DFT results

Calculations on CrCoIrPdPtZn3 (space group P4/nmm) with r²SCAN yield a ΔE_f of -0.33 eV atom⁻¹.
With r2SCAN+rVV10, we obtain for FeScGeSe5 (space group P21/m) a maximum local moment m_max of 3.30 μB, a magnetic polarization J of 0.00 T and a FM stabilisation energy against the most favourable competing order of -321 meV per magnetic atom.
Calculations on tetragonal SmScRu2Si2 (space group P4/nmm, No. 129) with r²SCAN yield a shear modulus of 51.5 GPa and a Young's modulus of 133 GPa.
With r²SCAN, we obtain for orthorhombic La2Sc3Ni5 (space group Pmm2, No. 25) a magnetic moment of 0.00 μB/atom.
With r2SCAN+U, we obtain for tetragonal Ba3V2O7 (space group I4/mmm, No. 139) a ρ of 6.17 g/cm³ and an energy above the lowest-energy combination of other phases of 52 meV per atom.
Calculations on monoclinic Li22Cu4O13 (space group C2/m, No. 12) with r²SCAN yield a bulk elastic modulus of 88 GPa.
Calculations on trigonal lithium molybdenum selenide (space group P-3, No. 147) with r2SCAN+rVV10 yield a mean atomic volume of 20.2 Å³ per atom.
Calculations on monoclinic NbSn2Bi (space group C2/m, No. 12) with r2SCAN+rVV10 yield a mean atomic volume of 25.0 Å³ per atom.
With r²SCAN, we obtain for tetragonal Mn3FeGe3 (space group P4/nmm, No. 129) a ΔE_f of 0.00 eV atom⁻¹.
Calculations on the (010) surface plane of orthorhombic Mn3Pd (space group Pmmn, No. 59) with r²SCAN yield a surface formation energy of 1.70 J/m2.
Calculations on orthorhombic Ti6MnGe (space group Pmna, No. 53) with r²SCAN yield a mean atomic volume of 16.2 Å³ per atom.
With r²SCAN, we obtain for rhombohedral WB6 (space group R-3c, No. 167) a calculated band gap of 0.00 eV.
With r2SCAN+rVV10, we obtain for Co2Rh (space group P-3m1) a ΔE_f of 0.06 eV atom⁻¹.
Calculations on trigonal AlWO5 (space group P-3, No. 147) with r2SCAN+rVV10 yield a ΔE_f of -2.47 eV atom⁻¹.
Calculations on monoclinic iron orthosilicate (space group C2/m, No. 12) with r²SCAN (remark: the magnetic order is undecided) yield a magnetic moment of 0.00 μB/atom.
Calculations on orthorhombic Ti2NiBe (space group Pmmn, No. 59) with r²SCAN yield a ρ of 5.17 g/cm³, an energy above the lowest-energy combination of other phases of 69 meV per atom, an atomisation energy per atom of 4.69 eV atom⁻¹ and a DOS at the Fermi level of 0.75 per eV per atom.
With r²SCAN, we obtain for tetragonal Mn2Ga6P (space group P4/mmm, No. 123) a calculated band gap of 0.00 eV.
With r²SCAN, we obtain for Sr3YFeN4 (space group P21/m) a ΔE_f of -0.88 eV atom⁻¹.
With r2SCAN+rVV10, we obtain for monoclinic MgPd5P4 (space group P2_1/c, No. 14) a ρ of 7.19 g/cm³, an energy above the lowest-energy combination of other phases of 56 meV per atom, an atomisation energy per atom of 4.35 eV atom⁻¹ and a DOS at the Fermi level of 0.32 per eV per atom.
With r²SCAN, we obtain for orthorhombic TlPd2TiO5 (space group Pmma, No. 51) a ΔE_f of -1.49 eV atom⁻¹.
Calculations on RuIrO5 (space group P21/c) with r2SCAN+rVV10 yield a magnetic moment of 0.00 μB/atom.
With r²SCAN, we obtain for cubic VMnFeGa (space group F-43m, No. 216) a bulk elastic modulus of 122 GPa.
Calculations on monoclinic CoNbF6 (space group C2/c, No. 15) with r2SCAN+U yield a magnetic moment of 0.25 μB/atom.
With r2SCAN+rVV10, we obtain for triclinic C21N (space group P-1, No. 2) a ΔE_f of 0.04 eV atom⁻¹.
With r2SCAN+rVV10, we obtain for orthorhombic Zn3SnSe5 (space group Pmma, No. 51) a mean atomic volume of 24.8 Å³ per atom.
With r²SCAN, we obtain for Sr4ScHO5 (space group R-3m) a mean atomic volume of 16.1 Å³ per atom.
With r²SCAN, we obtain for CaNb2S6 (space group Pbcn) a ρ of 3.49 g/cm³, an energy above the lowest-energy combination of other phases of 115 meV per atom and an atomisation energy per atom of 4.89 eV atom⁻¹.
With r²SCAN, we obtain for the (411) surface of LiCa4AuSi2 (space group I4/mcm) a work function φ of 2.88 eV.
With r²SCAN, we obtain for AcPdO3 (space group Pnma) a bulk elastic modulus of 157 GPa.
Calculations on the (100) surface plane of tetragonal phosphorus pentabromide (space group P4/nmm, No. 129) with r2SCAN+rVV10 (remark: perhaps lowered by a distortion) yield a surface formation energy of 0.14 J/m2.
With r2SCAN+rVV10, we obtain for Ni2TeS2 (space group P-1) a ρ of 5.73 g/cm³, an energy above the lowest-energy combination of other phases of 45 meV per atom, an atomisation energy per atom of 4.08 eV atom⁻¹ and a DOS at the Fermi level of 0.43 per eV per atom.
With AFQMC on cohesion (against r2SCAN), we obtain for orthorhombic BeCN2 (space group Pnma, No. 62) a cohesive energy correction ΔE_coh from AFQMC of -0.10 eV atom⁻¹.